Calculated properties

monoclinic Tl$_{2}$HgBr$_{4}$ in No. 12 by r²SCAN+rVV10 → average electron effective mass 0.69 m_e
orthorhombic Li$_{3}$ClF$_{2}$ in No. 71 by r2SCAN meta-GGA → average electron effective mass 0.68 m_e